Within ωB97M-V/C-PCM//B3LYP-D4, the aqueous cleavage of the Si-O bond of Si(CH3)3-OSiH3 (a cluster model of a low-k organosilicate) by acetic acid (extra explicit waters: 3, etchant: 1 M, mechanism: associative) (remark: this method missed its lab check; in ωB97M-V/SMD it lies below a neighboring minimum, so is no barrier from that side) is found to have a G(TS2) − G(separated reactants) for Si–O bond breaking with H transfer at 25 °C of 119.3 kJ mol⁻¹.
HF attack on a SiH(SiH3)2-GeH3 cluster representing SiGe with Si–Ge bond rupture in aqueous medium (extra explicit waters: 3, etchant: 1 M, mechanism: associative) was studied in LC-ωPBE-D3(BJ)/SMD//B3LYP-D4 (remark: this method missed its lab check; no saddle was found, so a constrained structure stands in for it; in ωB97M-V/SMD it lies below a neighboring minimum, so is no barrier from that side), where its Gibbs energy of the Si–Ge cleavage transition state (TS2) at 25 °C measured from the reactants at infinite separation equals 118.7 kJ mol⁻¹.
Within PBE0-D3(BJ)/SMD//B3LYP-D4, the breaking of the germanium-germanium bond in Ge(GeH3)2F-GeH3 (a molecular model of germanium) by the HF2⁻ ion in water (extra explicit waters: 3, etchant: 1 M, mechanism: associative) (remark: this method missed its lab check; in ωB97M-V/SMD it lies below a neighboring minimum, so is no barrier from that side) is found to have a Gibbs energy of the second transition state relative to the separated reactants (Ge-F forms, Ge-Ge breaks and H transfer, 25 °C) of 134.6 kJ/mol and a ΔG(separated reactants → H-transfer TS3) at 25 °C of 134.5 kJ mol⁻¹.
the aqueous cleavage of the Mo-O bond of MoO2(OH)-OMoO2OH (a cluster model of MoO3) by NH3 (3 further explicit waters, etchant at 1 mol/L, a path on which the metal first binds the new group) was studied in ωB97M-V/SMD//B3LYP-D4 (remark: this method missed its lab check; the vibrations don't confirm a saddle; includes the metal's uptake of water; the metal may hold too few waters; forms with a further bridge, which can be much lower, were left out), where its Gibbs energy of the Mo–O cleavage transition state (TS2) at 25 °C measured from the reactants at infinite separation equals 9.5 kJ mol⁻¹.
HF/HCl-induced Si–O scission in Si(OH)2F-OSi(OH)3 (a cluster mimicking SiO2) in aqueous medium (associative route in 1 M pre-associated etchant with 3 extra explicit solvent waters) was studied in ωB97M-V/C-PCM//B3LYP-D4 (remark: this method missed its lab check; in ωB97M-V/SMD it lies below a neighboring minimum, so is no barrier from that side), where its ΔG(separated reactants → TS2) at 25 °C (H transfer) equals 22.0 kJ mol⁻¹.
Within PBE0-D3(BJ)/SMD//B3LYP-D4, the aqueous cleavage of the Ge-F bond of [GeF5-F]²⁻ by water (helped by HF) (3 further explicit waters, etchant at 1 mol/L, dissociative path) (remark: this method missed its lab check; no saddle was found, so a constrained structure stands in for it; continuum solvation is poor at so high a charge) is found to have a G_rel(TS2) at 25 °C (Ge–O bond making, isolated reactants = 0) of 76.7 kJ mol⁻¹.
the aqueous cleavage of the Y-O bond of Y(OH)2(H2O)-OY(OH)2(H2O) (a cluster model of Y2O3) by H3PO4 (3 further explicit waters, etchant at 1 mol/L, a path on which the metal first binds the new group) was studied in r²SCAN-D4/SMD//B3LYP-D4 (remark: this method missed its lab check; in ωB97M-V/SMD it lies below a neighboring minimum, so is no barrier from that side; includes the metal's uptake of water; the metal may hold too few waters; forms with a further bridge, which can be much lower, were left out), where its ΔG(separated reactants → TS2) at 25 °C (H transfer) equals -150.1 kJ mol⁻¹.
Within PBE0-D3(BJ)/SMD//B3LYP-D4, Si(OSiH3)2(OH)–OSiH3 + H2O (aqueous Si–O cleavage, SiO2 cluster model) (microsolvated by 3 additional waters, in pure water, associative channel) (remark: this method missed its lab check; in ωB97M-V/SMD it lies below a neighboring minimum, so is no barrier from that side) is found to have a ΔG(separated reactants → TS2) at 25 °C (H transfer) of 74.3 kJ mol⁻¹ and a ΔG(separated reactants → H-transfer TS3) at 25 °C of 70.1 kJ mol⁻¹.
Within ωB97M-V/C-PCM//B3LYP-D4, H3PO4 attack on GeH2(GeH3)–OH (molecular model of germanium) in water with cleavage of the Ge–O bond (extra explicit waters: 3, etchant: 1 M, mechanism: associative) (remark: this method missed its lab check; no saddle was found, so a constrained structure stands in for it) is found to have a Gibbs energy of the Ge–O cleavage transition state (TS2) at 25 °C measured from the reactants at infinite separation of 15.0 kJ mol⁻¹.
Within LC-ωPBE-D3(BJ)/SMD//B3LYP-D4, H2SO4 attack on a Si(OSiH3)2F-OSiH3 cluster representing SiO2 with Si–O bond rupture in aqueous medium (associative route in 1 M pre-associated etchant with 3 extra explicit solvent waters) (remark: this method missed its lab check; in ωB97M-V/SMD it lies below a neighboring minimum, so is no barrier from that side) is found to have a ΔG(separated reactants → TS2) at 25 °C (H transfer) of 66.1 kJ mol⁻¹ and a Gibbs energy ΔG of the Si–O bond-breaking transition state TS3 at 25 °C referenced to infinitely separated reactants of 73.1 kJ mol⁻¹.
Within ωB97M-V/SMD//B3LYP-D4, oxidation by aqueous HO2⁻ of the Ge–Ge bond in germanium modeled as a GeF3–GeH3 cluster (stepwise oxidation mechanism, 3 additional explicit waters, etchant concentration 1 mol/L) (remark: this method missed its lab check; in ωB97M-V/SMD it lies below a neighboring minimum, so is no barrier from that side) is found to have a G_rel(TS2) at 25 °C (Ge–O bond making, isolated reactants = 0) of -28.8 kJ mol⁻¹ and a ΔG‡ of TS4 measured from the separated reactants at 25 °C (step with 2 H transfers) of 8.7 kJ mol⁻¹.
Within ωB97M-V/SMD//B3LYP-D4, Si–Si scission by aqueous N(CH3)4⁺/OH⁻ in Si(SiH3)(OH)2-SiH3 (Si cluster model) (associative route in 1 M pre-associated etchant with 3 extra explicit solvent waters) (remark: this method missed its lab check; in ωB97M-V/SMD it lies below a neighboring minimum, so is no barrier from that side) is found to have a ΔG(TS2, Si–Si cleavage) vs. separated reactants at 25 °C of -3.6 kJ mol⁻¹.
Within LC-ωPBE-D3(BJ)/SMD//B3LYP-D4, Si-N bond breaking by acid hydrolysis (H3O⁺, aqueous) in the Si(CH3)(NH2)2-NHSiH3 cluster model of SiCN (extra explicit waters: 3, etchant: 1 M, mechanism: associative) (remark: this method missed its lab check; in ωB97M-V/SMD it lies below a neighboring minimum, so is no barrier from that side) is found to have a ΔG(separated reactants → TS2) at 25 °C (H transfer) of -12.0 kJ mol⁻¹.
the aqueous cleavage of the P-O bond of [PH(O)2-OPH(O)2]²⁻ by water (microsolvated by 3 additional waters, in pure water, associative channel) was studied in DLPNO-CCSD(T)/CBS//B3LYP-D4 plus ωB97M-V/SMD solvation (remark: this method missed its lab check; in ωB97M-V/SMD it lies below a neighboring minimum, so is no barrier from that side; continuum solvation is poor at so high a charge), where its Gibbs energy of the P–O cleavage transition state (TS2) at 25 °C measured from the reactants at infinite separation equals 100.1 kJ mol⁻¹.
Within PBE0-D3(BJ)/SMD//B3LYP-D4, the neutral aqueous hydrolysis of SiH3-F at the Si–F bond (microsolvated by 3 additional waters, in pure water, associative channel) (remark: this method missed its lab check; in ωB97M-V/SMD it lies below a neighboring minimum, so is no barrier from that side) is found to have a free energy of the second transition state (2 hydrogen transfers) with respect to the isolated reactants at 25 °C of 52.7 kJ mol⁻¹ and a G(TS3) − G(separated reactants) at 25 °C for Si–F bond breaking with 2 H transfers of 56.4 kJ mol⁻¹.
Within ωB97M-V/SMD//B3LYP-D4, the wet-chemical oxidation of the Si-C bond in a SiOCH low-k dielectric (Si(OSiH3)3-CH3 cluster) by aqueous H2O2 (stepwise oxidation mechanism, 3 additional explicit waters, etchant concentration 1 mol/L) (remark: this method missed its lab check; probably too high, as this functional overestimates saddles with a long O-O bond) is found to have a Gibbs energy of the second transition state relative to the separated reactants (C-O forms, Si-C breaks and O-O breaks, 25 °C) of 177.3 kJ/mol.
Within ωB97M-V/C-PCM//B3LYP-D4, the aqueous cleavage of the Al-Sb bond of Al(OH)2(H2O)-SbH2 (a cluster model of AlSb) by acid hydrolysis with H3O⁺ (3 further explicit waters, etchant at 1 mol/L, hydrolysis) (remark: this method missed its lab check; in ωB97M-V/SMD it lies below a neighboring minimum, so is no barrier from that side; includes the metal's uptake of water; the metal may hold too few waters) is found to have a ΔG(separated reactants → TS2) at 25 °C (H transfer) of 12.2 kJ mol⁻¹.
the aqueous cleavage of the Si-Br bond of Si(SiH3)3-Br (a cluster model of silicon after a halogen's etch) by HF (3 further explicit waters, etchant at 1 mol/L, associative path) was studied in PBE0-D3(BJ)/SMD//B3LYP-D4 (remark: this method missed its lab check; no saddle was found, so a constrained structure stands in for it), where its Gibbs energy of the Si–Br cleavage transition state (TS2) at 25 °C measured from the reactants at infinite separation equals 48.0 kJ mol⁻¹.
Within ωB97M-V/SMD//B3LYP-D4, the Si-O acid hydrolysis step in PSG wet etching by aqueous H3O⁺ (cluster model SiF3-OPO(OH)2) (extra explicit waters: 3, etchant: 1 M, mechanism: associative) (remark: this method missed its lab check; in ωB97M-V/SMD it lies below a neighboring minimum, so is no barrier from that side; probably too high, as the hydronium must stay beside the bond) is found to have a free energy of the second transition state (2 hydrogen transfers) with respect to the isolated reactants at 25 °C of 12.0 kJ mol⁻¹.
the oxidation of the In–N bond in the InN cluster model In(OH)2(H2O)-NH2 by Br2 in aqueous solution (stepwise oxidation mechanism, 3 additional explicit waters, etchant concentration 1 mol/L) was studied in ωB97M-V/SMD//B3LYP-D4 (remark: this method missed its lab check; no saddle was found, so a constrained structure stands in for it; in ωB97M-V/SMD it lies below a neighboring minimum, so is no barrier from that side; includes the metal's uptake of water; the metal may hold too few waters), where its ΔG(TS2, Br–Br cleavage) vs. separated reactants at 25 °C equals -1.6 kJ mol⁻¹.
the aqueous cleavage of the Si-N bond of Si(NH2)2(OH)-NHSiH3 (a cluster model of silicon nitride) by water (helped by HF) (3 further explicit waters, etchant at 1 mol/L, associative path) was studied in r²SCAN-D4/SMD//B3LYP-D4 (remark: this method missed its lab check; in ωB97M-V/SMD it lies below a neighboring minimum, so is no barrier from that side), where its ΔG(separated reactants → TS2) at 25 °C (H transfer) equals -9.9 kJ mol⁻¹.
the oxidation of the Ge–Si bond in the SiGe cluster model Ge(GeH3)(SiH3)(OH)-SiH3 by H2O2 in aqueous solution (stepwise oxidation mechanism, 3 additional explicit waters, etchant concentration 1 mol/L) was studied in ωB97M-V/SMD//B3LYP-D4 (remark: this method missed its lab check; no saddle was found, so a constrained structure stands in for it), where its Gibbs energy of the Ge–Si cleavage transition state (TS2) at 25 °C measured from the reactants at infinite separation equals 47.7 kJ mol⁻¹.
Within ωB97M-V/C-PCM//B3LYP-D4, the HF-assisted hydrolysis of the B–F bond of [B(OH)F2-F]⁻ in aqueous solution (with 3 extra water molecules treated explicitly, 1 mol L⁻¹ etchant, via a dissociative pathway) (remark: this method missed its lab check; no saddle was found, so a constrained structure stands in for it) is found to have a G_rel(TS2) at 25 °C (B–O bond making, isolated reactants = 0) of 82.5 kJ mol⁻¹.
the aqueous cleavage of the Si-O bond of Si(CH3)(OH)2-OH (a cluster model of a low-k organosilicate) by HF (3 further explicit waters, etchant at 1 mol/L, associative path) was studied in LC-ωPBE-D3(BJ)/SMD//B3LYP-D4 (remark: this method missed its lab check; in ωB97M-V/SMD it lies below a neighboring minimum, so is no barrier from that side), where its free energy of the second transition state (2 hydrogen transfers) with respect to the isolated reactants at 25 °C equals 67.0 kJ mol⁻¹ and its Gibbs energy ΔG of the Si–O bond-breaking transition state TS3 at 25 °C referenced to infinitely separated reactants equals 32.3 kJ mol⁻¹.